DFT results

According to r2SCAN meta-GGA, antiperovskite Sc3InC [Pm-3m] has an absorption cross section per particle volume (C$_{abs}$/V) for a small sphere immersed in water, 400 to 700 nm of 10 μm²/μm³ and an absorption cross section per particle volume (C$_{abs}$/V) for a small sphere immersed in water, 700 to 1350 nm of 4.4 μm²/μm³. According to r2SCAN meta-GGA, Rh$_{6}$CaSiP$_{3}$ [P-6m2] has an absorption cross section per particle volume (C$_{abs}$/V) for a small sphere immersed in water, 400 to 700 nm of 12 μm²/μm³ and an absorption cross section per particle volume (C$_{abs}$/V) for a small sphere immersed in water, 700 to 1350 nm of 5.2 μm²/μm³. According to r2SCAN meta-GGA, RhRuTiHf [F-43m] has an absorption cross section per particle volume (C$_{abs}$/V) for a small sphere immersed in water, 400 to 700 nm of 11 μm²/μm³ and an absorption cross section per particle volume (C$_{abs}$/V) for a small sphere immersed in water, 700 to 1350 nm of 6.3 μm²/μm³. At the r2SCAN meta-GGA level, InAu$_{2}$Te [P4/mmm] shows an absorption cross section per particle volume (C$_{abs}$/V) for a small sphere immersed in water, 400 to 700 nm of 11 μm²/μm³ and an absorption cross section per particle volume (C$_{abs}$/V) for a small sphere immersed in water, 700 to 1350 nm of 3.2 μm²/μm³. According to r2SCAN+rVV10, 1T-molybdenum disulphide has an absorption cross section per particle volume (C$_{abs}$/V) for a small sphere immersed in water, 400 to 700 nm of 18 μm²/μm³ and an absorption cross section per particle volume (C$_{abs}$/V) for a small sphere immersed in water, 700 to 1350 nm of 6.8 μm²/μm³. At the r2SCAN meta-GGA level, Cu$_{4}$MnHf [F-43m] shows an absorption cross section per particle volume (C$_{abs}$/V) for a small sphere immersed in water, 400 to 700 nm of 16 μm²/μm³ and an absorption cross section per particle volume (C$_{abs}$/V) for a small sphere immersed in water, 700 to 1350 nm of 5.3 μm²/μm³. According to r2SCAN meta-GGA, Pd5Pt4Ga4 [I4/m] has an absorption cross section per particle volume (C$_{abs}$/V) for a small sphere immersed in water, 400 to 700 nm of 20 μm²/μm³ and an absorption cross section per particle volume (C$_{abs}$/V) for a small sphere immersed in water, 700 to 1350 nm of 5.1 μm²/μm³. At the r2SCAN meta-GGA level, HfZrGe2 [R-3m] shows an absorption cross section per particle volume (C$_{abs}$/V) for a small sphere immersed in water, 400 to 700 nm of 13 μm²/μm³ and an absorption cross section per particle volume (C$_{abs}$/V) for a small sphere immersed in water, 700 to 1350 nm of 5.1 μm²/μm³. According to r2SCAN meta-GGA, Co$_{2}$CsS$_{2}$ [I4/mmm] has an absorption cross section per particle volume (C$_{abs}$/V) for a small sphere immersed in water, 400 to 700 nm of 15 μm²/μm³ and an absorption cross section per particle volume (C$_{abs}$/V) for a small sphere immersed in water, 700 to 1350 nm of 5.6 μm²/μm³. At the r2SCAN meta-GGA level, In$_{3}$Mg$_{2}$Sr$_{3}$ [Immm] shows an absorption cross section per particle volume (C$_{abs}$/V) for a small sphere immersed in water, 400 to 700 nm of 20 μm²/μm³ and an absorption cross section per particle volume (C$_{abs}$/V) for a small sphere immersed in water, 700 to 1350 nm of 5.7 μm²/μm³. According to r2SCAN meta-GGA, Au$_{2}$RhMg$_{4}$ [R-3m] has an absorption cross section per particle volume (C$_{abs}$/V) for a small sphere immersed in water, 400 to 700 nm of 20 μm²/μm³ and an absorption cross section per particle volume (C$_{abs}$/V) for a small sphere immersed in water, 700 to 1350 nm of 5.2 μm²/μm³. At the r2SCAN meta-GGA level, Fe$_{4}$MoTi [F-43m] shows an absorption cross section per particle volume (C$_{abs}$/V) for a small sphere immersed in water, 400 to 700 nm of 11 μm²/μm³ and an absorption cross section per particle volume (C$_{abs}$/V) for a small sphere immersed in water, 700 to 1350 nm of 3.4 μm²/μm³.